Formula  Space group  System  Method  Remark  Result
the reaction BN* → B* + N* on Al/Ni-terminated NiAl(110)  -  -  harmonic transition-state theory on r²SCAN+rVV10//rev-vdW-DF2  the same calculation in rev-vdW-DF2 missed its lab check on barriers  base-10 logarithm of the forward reaction rate constant in s⁻¹ at 200 °C -6.0; base-10 logarithm of the forward reaction rate constant in s⁻¹ at 300 °C -2.7; base-10 logarithm of the forward reaction rate constant in s⁻¹ at 400 °C -0.3; log10 of the backward rate constant in site⁻¹ s⁻¹ at 300 °C and unit coverages 2.7
aqueous-phase scission of the silicon–tin bond in SiH₂(OH)-SnH₃ (a molecular model for SiGeSn) by the OH⁻ ion  -  1 M etchant, 3 more waters treated explicitly, associative channel  r²SCAN-D4/SMD//B3LYP-D4  this method missed its lab check  Gibbs free energy change from the separated reactants to the product complex at 25 °C -84.5 kJ mol⁻¹
diffusion of the interstitial O along the Σ3 (112)[1-10] symmetric tilt grain boundary in CsCl-type RhAl  -  -  RPBE  not checked against measurements  activation energy for migration along [11̄0] 1.28 eV; activation energy for migration along [111̄] 1.68 eV; lowest activation energy for migration along the boundary minus that in the bulk 0.90 eV; migration barrier in the easiest direction minus the bulk's, plus the segregation energy -0.66 eV
the gas-phase dissociative electron attachment e⁻ + ZnEt(OMe) → ZnEt⁻ + OCH3  -  -  PBE0-D3(BJ)//ωB97X-D3(BJ)  not checked against measurements  thermochemical threshold at 0 K 2.73 eV
gas-phase dissociation i-C3F7 → CF3CCF3 + F  -  parent molecule: heptafluoroisopropyl radical  B2GP-PLYP-D3(BJ)//ωB97X-D3(BJ)  not checked against measurements  0 K bond dissociation energy 5.07 eV
4H-SiC  P63mc  Sn on C's site, 4H polytype, hexagonal (h) C site, charge +1, 1 unpaired electron  HSE06  rough, as its electronic state depends on the k-points  smallest eigenvalue of the on-site force-constant matrix of Sn 19.0 eV/Å²; Sn self-force constant in the principal direction of intermediate stiffness 24.8 eV/Å²; on-site spring constant k_max of tin in the direction of greatest stiffness 27.0 eV/Å²
gas-phase ion-pair dissociation e⁻ + ZrOCl → ZrCl⁺ + O⁻ + e⁻  -  -  PBE0-D3(BJ)//ωB97X-D3(BJ)  not checked against measurements  thermochemical threshold at 0 K 12.89 eV
freestanding (100)-oriented rutile SnO₂ (P42/mnm) film 6 cation layers thick  -  clean slab with optimized in-plane lattice vectors, areas as cleaved  one-shot HSE06 on r²SCAN+rVV10 orbitals and geometries  not checked against measurements; the k-mesh can miss a band edge  average ionization potential of the two surfaces 9.35 eV
fully strained Si₀.₇₅Ge₀.₂₅(001)-(2×1) on the Si lattice, H-covered, in-plane strain −1.0%  -  reaction Si3H8(g) + H* → SiH3* + Si2H6(g) (exchange with a surface group; the molecule's Si atom gives one of its own H atoms to the leaving group, and takes the surface's) at a surface Si atom, 2.36 nm² surface cell  transition-state theory on ωB97M-V//r²SCAN+rVV10  not checked against measurements; one random arrangement of the alloy  log10 of the reaction rate per free site in s⁻¹ from the gas at 1 Torr and 400 °C -9.5; log10 of the reaction rate per free site in s⁻¹ from the gas at 1 Torr and 600 °C -6.9; log10 of the reaction rate per free site in s⁻¹ from the gas at 1 Torr and 800 °C -5.2; log10 of the reaction rate per free site in s⁻¹ from the gas at 1 Torr and 1000 °C -4.0; base-10 logarithm of the rate constant (s⁻¹) at 400 °C, with the adsorbed state as the initial state -1.8; base-10 logarithm of the rate constant (s⁻¹) at 600 °C, with the adsorbed state as the initial state 1.6
the reaction HI* → H* + I* on Al/Sc-terminated Al3Sc(111)  -  -  RPBE//rev-vdW-DF2  the saddle is mainly another motion than the bond's breaking  E_TS − E_IS, with the adsorbed reactant as initial state 0.09 eV; energy of the activated complex relative to the reactant in the gas phase -0.01 eV
hexagonal close-packed lead  -  r2SCAN lattice parameters and atomic positions  PBEsol + Boltzmann transport with a constant relaxation time  the same calculation in r2SCAN missed its lab check on Hall coefficients for a constant mean free path; a component's sign depends on the scattering that is assumed  ordinary R_H (B ∥ a, B → 0, 295 K) -0.132 ×10⁻¹⁰ m³/C; low-field ordinary Hall coefficient R_H at 295 K for B ∥ c 0.129 ×10⁻¹⁰ m³/C; directional mean of the ordinary Hall coefficient for ω_cτ ≪ 1 at 295 K (R_H < 0 for electrons) -0.045 ×10⁻¹⁰ m³/C
bare ruthenium(0001)  -  reaction [C4H7O2]* + Hf(NMe2)4 → NMe2* + [C4H7O2]Hf(NMe2)3* (Hf(NMe2)4 = tetrakis(dimethylamido)hafnium) at a full inhibitor layer of butanoic acid (bound by nPrCOOH → C4H7O2* + ½ H2; 6.3 per nm²), 1.57 nm² supercell  optB88-vdW//r²SCAN+rVV10  not checked against measurements; a surface atom is drawn up, over an unknown barrier; from a constrained structure, not a true saddle; its electronic state is in doubt  E_TS − E(separated reactants) 8.14 eV; energy barrier with respect to the adsorbed state 8.90 eV
the reaction Al(CH3)3Cl* + Ti(CH3)Cl2* → Ti(CH3)2Cl2* + Al(CH3)2Cl* on Al-terminated γ-TiAl(110)  -  -  r²SCAN+rVV10//rev-vdW-DF2  this method puts whole depositions too far uphill; the energy of spin polarization is rev-vdW-DF2's; the slab's lower magnetic state isn't used  reaction energy for separately adsorbed reactants and products -1.04 eV
amorphous WO₃ surface bearing 4.1 OH groups per square nanometer, a model of the native oxide on W metal  -  reaction RuCp2 → Ru(C5H5)* + C5H5* (RuCp2 = bis(cyclopentadienyl)ruthenium), 1.46 nm² supercell  HSE06-D3(BJ)//r²SCAN+rVV10  r2SCAN+rVV10 missed its lab check on barriers; from a constrained structure, not a true saddle; one patch of a glass that a learned potential made  energy barrier with respect to the adsorbed state 3.70 eV; E_TS − E(separated reactants) 2.80 eV
bare amorphous InGaZnO4  -  Si atom (bonded to 2 H and N, and to O of the surface) of intact adsorbed SiH3(NiPr2), coverage 0.86 per nm²  PBEsol ΔSCF on r²SCAN+rVV10 geometries  not checked against measurements; one small patch, and a learned potential made the glass; partly dissociated, with a bond stretched by over 18%; at best metastable, as a reacted form is lower; a bond of the surface opens  Si 2p3/2 core-electron binding energy shift (ΔCEBE) relative to Si attached to 3 H and N in an isolated SiH₃(NiPr₂) molecule 0.73 eV
amorphous 3:1:2 indium-gallium-zinc oxide  -  In atom (bonded to 6 O; 3.68 Å from the defect) at an O vacancy (charge +2; the missing O was bonded to 1 In, 2 Ga and 1 Zn; nearest metals Zn at 2.0 Å, In at 2.1 Å, Ga at 2.2 Å, Ga at 2.3 Å and In at 3.7 Å)  HSE06 on r²SCAN geometries  such values missed their lab check, which had only other elements; a learned potential made the glass; includes a lasting rearrangement of the glass  quadrupole coupling constant C_Q of ¹¹⁵In 205 MHz
hydrogenated amorphous silicon carbonitride (a-SiCN:H, 21 at.% H, Si₄₆N₃₂C₂₆H₂₈ cell)  -  one N2 molecule, static geometry at the minimum-energy site of one simulation cell, centre 2.14 Å from the closest atom of the guest-free glass, closest contact N···H = 2.34 Å  r²SCAN+rVV10  the glass is a bond-switching model; bonds of the glass change; for the intact gas, which may also react with the glass  net Bader charge on the molecule -0.05 e; intramolecular bond length 1.113 Å; maximum atomic displacement of the glass 1.46 Å; ΔE_strain of the amorphous host 0.04 eV
product adduct in the gas-phase ligand-exchange reaction of NbBr₅ with Al(CH₃)₂Cl to give NbBr₄Cl and Al(CH₃)₂Br  -  singlet state  r²SCAN-D4//ωB97X-D3(BJ)  not checked against measurements  enthalpy relative to the separated reactants at 298 K -77.2 kJ mol⁻¹
neutral Cl loss channel in DEA to gaseous ZnCl₂(OH₂) leaving ZnCl(OH₂)⁻ as a loosely bound complex  -  -  ωB97M-V//ωB97X-D3(BJ)  not checked against measurements  thermochemical threshold at 0 K 2.36 eV
Al_Hf + V_O complex at the (100)-plane 180° domain wall in Pca2₁ orthorhombic HfO₂  -  with the tetragonal pattern reversed and the polar layers in register, charge +1, defect at (0, 0, 0) and (-0.25, -0.25, -0.25) of the non-polar parent's cell, 3-fold O site, one defect per 51 Å² of wall  LDA on r²SCAN+rVV10 geometries  not checked against measurements; the defect partly reverses its neighbours; uncorrected for its images' field, which can attract the wall; the defect changes its form as the wall passes  magnitude of the defect energy difference between the two domains 0.016 eV
polar o-HfO₂ with 3.12% of the cations replaced by Sn  -  fully relaxed, one Hf₃₁SnO₆₄ SQS, lowest unconstrained polarization switching pathway found for 32 f.u.  r²SCAN+rVV10  not checked against measurements  polarization switching barrier 60.7 meV per formula unit
initially bare bixbyite Y₂O₃(111) surface at an adsorbed HF coverage of 1.5 nm⁻²  -  1.94 nm² surface cell  r²SCAN+rVV10  from a provisional projection  ⟨ICOHP⟩ of H–O bonds, added H bound to 1 O -9.36 eV; average covalent bond order ICOBI between H and O for newly added H bonded to 1 O 0.82
amorphous 1:2:1 indium-gallium-zinc oxide  -  O atom (bonded to 2 In, 1 Ga and 1 Zn; 2.85 Å from the defect) at an O vacancy (charge 0; the missing O was bonded to 1 In, 2 Ga and 1 Zn; nearest metals Ga at 1.6 Å, In at 1.7 Å, Ga at 2.5 Å, Zn at 2.6 Å and In at 3.8 Å)  r2SCAN  such values missed their lab check; a learned potential made the glass  ¹⁷O C_Q -3.84 MHz; asymmetry parameter η of the electric field gradient tensor 0.54
Al3Y  P63/mmc  interstitial Y  r2SCAN  a host atom left its site as it relaxed  relaxation volume V_rel calculated with a supercell of 288 lattice sites 39.3 Å3; separation between the defect atom and its nearest Al neighbour 2.63 Å; Bader net charge of the yttrium atom forming the defect 0.84 e